First-principles data

With DFT (PBEsol), we obtain for monoclinic GaIn$_3$O$_6$ in Pm (+3% uniaxial strain along [100]) a computed bandgap of 0.75 eV. Calculations on LaEuP2O8 in I-4m2 (-2% biaxial strain in the (110) plane) with DFT (PBEsol) yield a net magnetization of 0.50 μ_B/atom. With DFT (PBE), we obtain for orthorhombic MoPtNi in Imm2 (+1% uniaxial strain along [001]) a DOS near E$_F$ (about ±0.2 eV) of 0.676 states/eV per atom and a mean Fermi velocity ⟨v$_F$⟩ of 4.192 10⁵ m/s. With rev-vdW-DF2, we obtain for hexagonal WMoTe$_4$ in P$\bar{6}$m2 (+3% biaxial strain in the (0001) plane, other dimensions held) a hole effective mass m$_h$* harmonically averaged over directions of 1.174 mₑ, an energy difference ΔE with respect to the unstrained lattice of 21.04 meV atom⁻¹ and an average in-plane stress (σ$_{xx}$ + σ$_{yy}$)/2 (tensile > 0) of 4.217 GPa. With GFN1-xTB (tight binding), we obtain for rhombohedral SnSi$_6$C$_7$ in R3m (+2% biaxial strain in the (0001) plane) a conduction-band effective mass of 0.69 mₑ. Calculations on trigonal CoPdGe in P3m1 with MACE-MPA-0 (machine-learned potential) yield a volume per atom of 14.1 Å^3/atom. Calculations on an isolated sheet of NbW$_2$S$_5$Se (+3% uniaxial strain along a shortest lattice vector, other dimensions held) with rev-vdW-DF2 (remark: doubtful) yield a workfunction of 5.87 eV. Calculations on monoclinic Fe$_7$Co in C2/m with EAM (force field) yield a volume per atom of 11.6 Å^3/atom. With DFT (r2SCAN), we obtain for hexagonal SnP (tin monophosphide) in P6$_3$/mmc (started as wurtzite) (remark: doubtful: it includes the strain energy of another functional's geometry) a formation energy of 0.06 eV/atom. With DFT (LDA), we obtain for trigonal GeSe$_2$ (germanium(IV) selenide) in P$\bar{3}$m1 a DOS near E$_F$ (about ±0.2 eV) of 0.340 states/eV per atom and a mean Fermi velocity ⟨v$_F$⟩ of 3.390 10⁵ m/s. Calculations on cubic MnZn in Pm$\bar{3}$m with PW91 (remark: not the ground state) yield a DOS near E$_F$ (about ±0.2 eV) of 0.511 states/eV per atom, a mean Fermi velocity ⟨v$_F$⟩ of 2.787 10⁵ m/s, a spin polarization around the Fermi energy of -35.69 % and a largest on-site spin moment of 2.785 μ_B. As measured, Mn0.50Zn0.50 (alloy, β1, CsCl type, Pm-3m) has an ordered moment of 3.4 μB (for Mn, canted, total Mn moment, neutron diffraction). Calculations on orthorhombic BaAl$_2$ZrO$_6$ in Imm2 with rigid-ion Morse (force field) (remark: without LO-TO splitting) yield a highest phonon wavenumber at q = 0 (without LO–TO splitting) of 858 1/cm.